First-principles data

Formula & Space group & Case & Functional & Remark & Result \\
\hline
the Σ37 (743)[-111] symmetric tilt grain boundary in fcc Rh & - & - & r2SCAN & not checked against measurements & ideal work of separation 3.94 J/m² \\
Al3Lu & Pm-3m & randomly placed Lu vacancies, 5.8 per 100 lattice sites, or 23% of the Lu sites & PBEsol & - & volumetric mass density 5.12 g cm⁻³; ΔV/V0 vs. the defect-free crystal with equal site count (uncertainty ≥ 0.5 percentage points) -3.3 % \\
face-centred cubic Ir(111) / Cl / face-centred cubic Ir(111) stack with Cl at 6.9 × 10¹⁴ cm⁻² & - & listed from the bottom up, close-packed rows parallel, the two leads aligned & r²SCAN + Landauer transport & this method missed its lab check on sharp joins of pure metals; an idealized interface & resistance-area product 0.951 fΩ m²; mean probability of electron backscattering at the interface 64.3 %; Landauer conductance per unit cross-sectional area 0.6761 ×10¹⁵ S/m² \\
reduced-density amorphous InGaZnO4 (ρ = 5.24 g cm⁻³) & - & O atom (bonded to 3 Zn; 2.99 Å from the defect) at an O vacancy (charge +2; the missing O was bonded to 1 In, 1 Ga and 1 Zn; nearest metals In at 2.2 Å, Zn at 2.7 Å, Ga at 2.8 Å, Zn at 3.0 Å and Zn at 3.2 Å) & LAK on r²SCAN geometries & such values missed their lab check; a learned potential made the glass & ¹⁷O NMR quadrupolar coupling parameter C_Q 3.64 MHz \\
α-AlF3 (01-12) surface with one additional AlF3 unit on it & - & reaction Al(py)* + 3 F* → AlF3(py)(g) (py = pyridine) at the added Al atom (originally bonded to 5 F), 1.92 nm² cell & HSE06-D3(BJ)//r²SCAN+rVV10 & not checked against measurements; a state may be metastable & energy cost of releasing the etch product from the surface into the gas phase 2.40 eV \\
tetragonal rutile tin dioxide & - & C substituting for O (C_O), charge +4, C relaxed off the site, like an interstitial beside a vacancy & r2SCAN & - & shortest C–O distance among the neighbors of C and of its initial site 1.29 angstrom; longitudinal spring constant between carbon and its nearest oxygen atom among the neighbors of its relaxed and initial positions 32.3 eV/Å²; d(C–O) for the 2nd–3rd closest O neighboring C or its starting site 1.30 angstrom; C–O stretching force constant for the 2nd to 3rd nearest O atoms among the neighbors of C and of its initial site 29.7 eV/Å²; d(C–O) for the 4th closest O atom among the neighbours of C and of its initial site 2.56 angstrom; radial force constant for the 4th shortest C–O contact (counting O atoms neighbouring C or its unrelaxed site) -1.1 eV/Å² \\
a shorted capacitor of wurtzite AlN (0001) between Al(001) electrodes & - & 8 cation planes thick, fcc Al strained to fit the film, abrupt single-domain model & RPBE on r²SCAN+rVV10 geometries & the same calculation in r2SCAN+rVV10 missed its lab check; an electrode reconstructed; includes any change in the interface's bonding & n-type Schottky barrier for P away from the electrode relative to P toward it -0.03 eV \\
amorphous InGaZnO_x (In/Ga/Zn molar ratio 1/3/6) & - & Zn atom (bonded to 5 O at 1.96 to 2.35 Å), defect-free, quenched sample 3 & HSE06 on r²SCAN geometries & such values missed their lab check; a learned potential made the glass & electric quadrupole interaction constant C_Q(⁶⁷Zn) 34.7 MHz \\
perovskite CaTiO3 with 5 Sn for Ti in 8 formula units & - & one quasi-random cell, stress-free, space group P1, pseudocubic axes a ≤ b ≤ c, single domain at 0 K and fixed strain & r²SCAN+rVV10 with PBEsol's Born charges and ε∞ & not checked against measurements; seems to include a switch that may be irreversible; r2SCAN+rVV10 overestimates undoped CaTiO3's permittivity & effective k value along a over ±1 MV/cm 88.7; field-induced polarization along a at 1 MV/cm (stiffer sense) 2.73 μC/cm²; volumetric energy density on charging to 1 MV cm⁻¹ in the dielectrically stiffer sense along a 1.33 J/cm³; P(1 MV/cm) − P(0) along a in the softer sense 12.80 μC/cm²; energy stored per unit volume at 1 MV/cm along a, in the more easily polarised sense 5.52 J/cm³ \\
polar Pca2₁ phase of HfO2 with 6.25 cat.% Er and compensating vacancies on 1.56% of O sites & - & (111) film at 0% biaxial strain, one quasi-random Hf30Er2O63 cell, single domain, axis 1 the long one and 3 along the polarization as counted from fluorite & PBEsol & not checked against measurements & substrate-clamped piezoelectric constant d33,f in the out-of-plane direction -1.62 pm/V \\
bare diamond(100), with symmetric dimers (2×1) & - & surface C atom (bonded to 3 C; level with the surface's top heavy atom; one of 16 alike) & r²SCAN on r²SCAN+rVV10 geometries & less sure, as electrons probably drifted into a level that the hole pulls down & Bader charge on C in the core-hole state, including the charge of the hole -1.04 e \\
H-terminated Si(001)-(2×1) apart from the reaction site, with one subsurface Ga atom directly below the reaction site & - & reaction Si2H6(g) → SiH3* + SiH3* (dissociative adsorption) at the two atoms of one dimer (bare Si and bare Si), 2.36 nm² cell & RPBE//r²SCAN+rVV10 & not checked against measurements & ΔE_ads before reaction (negative if bound) 0.31 eV; reaction energy from separated reactants to product -1.31 eV \\